Computed values

When the gas-phase protolysis Ti(N(CH3)2)2Cl2 + HCOOH → Ti(N(CH3)2)2(HCOO)Cl + HCl is calculated with ωB97X-D3(BJ), the Ti-Cl distance (reacting bond in the first reactant) is 2.23 Å, the Ti-Cl Mayer bond order (reacting bond in the first reactant) is 1.03, the Hirshfeld charge on the Ti in the first reactant is 0.45 e, the H-O distance (reacting bond in the second reactant) is 0.97 Å and the H-O Mayer bond order (reacting bond in the second reactant) is 0.95.
When the product complex of the gas-phase abstraction Ti(CH3)Cl3 + CH3 → Ti(CH3)Cl2 + CH3Cl (doublet) is calculated with ωB97X-D3(BJ), the Ti-Cl distance (bond that the reaction breaks) is 2.48 Å, the Ti-Cl Mayer bond order (bond that the reaction breaks) is 0.42, the C-Cl distance (bond that the reaction forms) is 1.79 Å and the C-Cl Mayer bond order (bond that the reaction forms) is 0.90.